Crystal, Symmetry, Case, experiment, Method, Remark, Result
Ba3Sb2O, Pbam, interstitial H, -, DD-RSH-CAM, -, transition level above valence band (+1/0) 0.96 eV; transition level below conduction band (+1/0) 0.16 eV
Os3Be17, Im-3, -, -, r2SCAN meta-GGA, -, field gradient Vzz (Os) -15.7 ×10²¹ V/m²; field gradient's asymmetry (Os) 0.75; quadrupole coupling size (Os) 326 MHz; highest NQR line (Os) 178 MHz
Sn₃Au₂Ba₂, "Cmcm, #63", -, -, r2SCAN meta-GGA, -, field gradient Vzz (Au) -11.1 ×10²¹ V/m²; field gradient's asymmetry (Au) 0.95; quadrupole coupling size (Au) 147 MHz; highest NQR line (Au) 84.0 MHz
HgCs₂H₂Br₆, "C2/m, #12", -, -, r2SCAN+rVV10, -, quadrupole coupling size (Hg) 337 MHz; highest NQR line (Hg) 169 MHz
barium yttrium tantalate, "I4/m, #87", "W at the Ta position (WTa), in the growth environment that most promotes this defect", -, r2SCAN with HSE06 band edges, further charges may be stable, formation energy with Fermi level at valence band top (charge +1) -3.70 eV; formation energy with Fermi level at valence band top (charge 0) 0.34 eV; formation energy with Fermi level at valence band top (charge -1) 4.78 eV; formation energy with Fermi level at valence band top (charge -2) 9.63 eV
Zn₅Eu, "P6/mmm, #191", -, Curie-Weiss temperature = -18 K (CaCu5 type); Zn5Eu (phase not stated): Néel temperature = 10.6 K (Mossbauer spectroscopy), r2SCAN+U, -, Neel temperature 12 K; mean field temperature 20 K; Curie Weiss temperature -34 K; magnon bandwidth 3.1 meV; fastest magnon speed 2.1 km/s
CrNi6Zn, P4/mmm, -, -, r2SCAN meta-GGA, -, Curie temperature 401 K
SnZnSr₄, "P-1, #2", -, -, r2SCAN meta-GGA, -, field gradient Vzz (Zn) 2.15 ×10²¹ V/m²; field gradient's asymmetry (Zn) 0.92; quadrupole coupling size (Zn) 6.35 MHz; highest NQR line (Zn) 1.70 MHz; field gradient Vzz (Sn) 9.66 ×10²¹ V/m²; field gradient's asymmetry (Sn) 0.59